formula, case, theory, mean N–Ge distance over 3 neighbors of the defect N atom in a 64-site cell with one k-point [Å]
germanium-I, "Ga_Ge–N_Ge complex, trigonal C_3v center with net charge 0, cell parameters taken from experiment", HSE06, 2.083